With DFT-PBE, we obtain for cubic BaCaZrHfO₆ (F4̄3m) a mean high-frequency relative permittivity of 4.609, a mean long-wavelength refractive index of 2.147 and a double refraction (ne − no) of 0.000.

With DFT-PBE, we obtain for tetragonal AlBN₂ (P4̄m2) a mean high-frequency relative permittivity of 4.809, a mean long-wavelength refractive index of 2.193 and a double refraction (ne − no) of 0.007.

With DFT-PBEsol, we obtain for trigonal Mg₃Zn₃Te₅Se (P31m) (remark: doubtful) a mean high-frequency relative permittivity of 7.138 and a mean long-wavelength refractive index of 2.672.

Calculations on triclinic Ba₄SeS₇ (P1) with DFT (LDA) (remark: doubtful) yield a mean high-frequency relative permittivity of 6.258 and a mean long-wavelength refractive index of 2.502.

Calculations on NaCu3TiSe4 (P-43m) with DFT-PBE yield a mean high-frequency relative permittivity of 6.727, a mean long-wavelength refractive index of 2.594 and a double refraction (ne − no) of 0.000.

Calculations on orthorhombic barium orthoplumbate (Pbam) with DFT-PBE yield a mean high-frequency relative permittivity of 5.022 and a mean long-wavelength refractive index of 2.241.

With DFT-PBEsol, we obtain for cubic Ba₄TeS₃ (Pm3̄m) a mean high-frequency relative permittivity of 5.368, a mean long-wavelength refractive index of 2.317 and a double refraction (ne − no) of 0.000.

With DFT (LDA), we obtain for rhombohedral LiGaAsI (R3m) (remark: doubtful) a mean high-frequency relative permittivity of 11.03.

Calculations on hexagonal TiGeO₄ (P6₃mc) with DFT-PBEsol yield a mean high-frequency relative permittivity of 2.642.

With DFT-PBE, we obtain for monoclinic Sc₂TaNbO₈ (scandium tantalum niobium oxide) (P2) a mean high-frequency relative permittivity of 5.246 and a mean long-wavelength refractive index of 2.290.

With DFT-PBEsol, we obtain for orthorhombic BaSrZr₂O₆ (barium strontium zirconium oxide) (Imm2) a mean high-frequency relative permittivity of 4.812 and a mean long-wavelength refractive index of 2.194.

Calculations on orthorhombic Sr₂ZnN₂ (strontium zinc nitride) (Fmmm) with DFT-PBEsol (remark: doubtful: it relaxed to a cell whose proportions differ from the given one's by over 8%) yield a mean high-frequency relative permittivity of 6.458 and a mean long-wavelength refractive index of 2.541.

Calculations on trigonal MgCdZn₂O₄ (magnesium cadmium zinc oxide) (P3m1) with DFT (LDA) (remark: doubtful) yield a mean high-frequency relative permittivity of 5.387 and a mean long-wavelength refractive index of 2.321.

Calculations on rhombohedral magnesium orthotellurate (R3̄) with DFT-PBEsol yield a mean high-frequency relative permittivity of 3.339, a mean long-wavelength refractive index of 1.827 and a double refraction (ne − no) of -0.019.

With PBE+D3(BJ), we obtain for trigonal Zn₃CdCl₆Br₂ (P3m1) a mean high-frequency relative permittivity of 3.773.

With DFT-PBEsol, we obtain for Li2TiGeO5 (P4/nmm) a mean high-frequency relative permittivity of 3.775, a mean long-wavelength refractive index of 1.943 and a double refraction (ne − no) of -0.088.